1. tetragonal Fe3Pt4Ni5 (P-4m2), neutral interstitial C (C_i), 48-site supercell: DFT (PBEsol) density of states within about 0.4 eV of the Fermi energy 0.951 states/eV per atom, spin polarization near the Fermi level -53.96 %, total magnetic moment per cell 53.39 μB, largest on-site spin moment 3.061 μB
2. cubic ordered Mg0.5Zn0.5Ag (Fm-3m), Au on the Mg site (AuMg), site fraction 1/8: r2SCAN meta-GGA a-axis length 6.425 angstrom, avg. dopant–NN distance (8 neighbors) 2.795 angstrom, atomic volume change ΔΩ/Ω_0 0.190 %
3. YAuSi (P63/mmc), neutral Au-on-Si antisite, 24-atom cell: r2SCAN+D3(BJ)-ATM+SOC density of states within about 0.4 eV of the Fermi energy 0.441 states/eV per atom
4. (110) tetragonal Ca2LaY surface (P4mm), t_film = 7.9 Å: DFT (PBEsol) surface energy γ 0.71 J m-2
5. (11-20) rhombohedral Ga4AlN2P3 surface (R3m), t_film = 7.2 Å: HSE12s calculated smallest direct gap 1.990 eV
6. hexagonal NpI3 (P63/m): HSE06 hybrid DFT (remark: not the ground state) net magnetic moment μ 1.00 Bohr magnetons per atom
7. (110) tetragonal MoCo2Al surface (P4/mmm), t_film = 9.5 Å: rev-vdW-DF2 work function φ 4.81 eV
8. AuPS2 (Pm), sheet, 2 layers: MS-PBEl (remark: doubtful) CBM depth below vacuum 3.69 eV
9. orthorhombic Mo3ReS4Se4 (Imm2): HSE06 hybrid DFT density of states within about 0.4 eV of the Fermi energy 0.181 states/eV per atom
10. SrGa2B2O7 (Cmcm), neutral O vacancy (site 1 of 4), 48-atom cell: HSE06 hybrid DFT calculated widest band gap in the vicinity of the Fermi level 5.032 eV, calculated energy of the lowest unoccupied state relative to the highest occupied state 5.032 eV
11. rhombohedral Al6Ge5 (R-3c), Cr on the Al site (CrAl), site fraction 1/24: DFT (PBEsol) (remark: doubtful: the moment doesn't fit the electron count, so bands are partly filled on this k-mesh) total magnetic moment per cell 3.266 μB, largest on-site spin moment 3.020 μB
12. monoclinic ordered HgSe0.5S0.5 (P21/m): PET-OMat-S+D3(BJ) (machine-learned potential) mean atomic volume 25.4 A^3/atom
13. monoclinic K2Cd2F2BrCl3 (Pm): HSE06 hybrid DFT ΔH_mix relative to KCdFCl2 (P21/m) and KCdFBr2 (P21/m) 2.937 meV per atom
14. rhombohedral Ca2HgI4 (R-3m), nanosheet, 1 ML: r2SCAN+rVV10 nearest-neighbor distance averaged over all atoms 3.241 angstrom, z_max − z_min of the atomic positions 13.14 angstrom, a-axis length 4.438 angstrom
15. SmPtSn (P-62m): r2SCAN meta-GGA density of states within about 0.4 eV of the Fermi energy 1.054 states/eV per atom, spin polarization near the Fermi level 63.03 %, largest on-site spin moment 5.493 μB
16. Mg6GeO8 (Fm-3m): rigid-ion Morse (force field) polycrystalline longitudinal sound velocity 8.327 km s⁻¹, transverse wave speed c_T in a polycrystalline solid 4.774 km s⁻¹, θ_D from the mean sound velocity 729.2 K
17. (100) tetragonal BaCrO4 surface (I41/amd), t_film = 3.9 Å: HSE06 hybrid DFT surface energy γ 0.21 J m-2
18. Ba2ZnAsSb (P21/m), (100) surface, 14.9 Å film: r2SCAN+SOC (remark: doubtful: it includes the strain energy of another functional's geometry) surface energy γ 0.32 J m-2
19. orthorhombic Pd4Ni4SnGe3 (Fmm2): MACE-MPA-0 (machine-learned potential) formation energy per atom -0.41 eV/atom
20. (110) orthorhombic SbPS4 surface (C2221), t_film = 10.9 Å: HISS+SOC (remark: doubtful: the cells may differ in a second way, such as a distortion that only some of them made, so their differences needn't come from the stated change) CBM depth below vacuum 3.87 eV
21. monoclinic ZrPS (C2/m), Te on the S site (TeS), site fraction 1/10: rMS-RPBEl density of states within about 0.4 eV of the Fermi energy 0.193 states/eV per atom
22. trigonal Bi2Sb4SeTe8 (P3m1), neutral Sb-on-Te antisite (SbTe) (site 3 of 8), 45-atom supercell, elemental reference states: PET-OMAD-S (machine-learned potential) (remark: doubtful: it includes the strain energy of another functional's geometry) E_form 0.84 eV
23. (101) tetragonal K2MnCl4Br2 surface (I4/mmm), t_film = 22.6 Å: DFT (PBEsol) largest on-site spin moment 2.825 μB
24. BiSb3Se4Te2, nanosheet: DFT (PBEsol) CBM depth below vacuum 4.72 eV
25. tetragonal TiPd5Cu2 (I4/mmm): HSE12 calculated band-gap energy 0.00 eV
26. tetragonal RhCu2In (I-4m2): DFT (PBEsol) bulk modulus B 165 GPa
27. rock salt MgSe (Fm-3m), Mo on the Mg site (MoMg), site fraction 1/27: DD-PBE0 (remark: doubtful) calculated widest band gap in the vicinity of the Fermi level 1.458 eV, calculated energy of the lowest unoccupied state relative to the highest occupied state 1.458 eV, total magnetic moment per cell 2 μB, largest on-site spin moment 1.639 μB; vs measured: undoped MgSe (zincblende, F-43m): band gap 4.0 eV
28. (11-20) trigonal TiTa2WN4 surface (P3m1), t_film = 5.8 Å: PET-OMat-S (machine-learned potential) surface energy γ 2.37 J m-2
29. tetragonal Cd2HgZnS4 (P-4m2), P on the S site (PS) (next to 2 Cd and 2 Hg), site fraction 1/16: r2SCAN meta-GGA a-axis length 4.034 angstrom, c-axis lattice parameter 11.80 angstrom, avg. dopant–NN distance (4 neighbors) 2.480 angstrom, atomic volume change ΔΩ/Ω_0 -0.225 %
30. TlFeBr4 (Pnna), (001) surface, 10.1 Å film: HISS (remark: not the ground state) valence band maximum below the vacuum level 8.12 eV
31. alpha-Cu3V2O8, Te on the vanadium site (Te_V), site fraction 1/4: DFT (PBEsol) density of states within about 0.4 eV of the Fermi energy 0.342 states/eV per atom, spin polarization near the Fermi level -35.24 %, total magnetic moment per cell 2.958 μB, largest on-site spin moment 0.499 μB
32. (10-10) hexagonal MgScGa surface (P-62m), t_film = 18.1 Å: HSE06 hybrid DFT work function φ 3.57 eV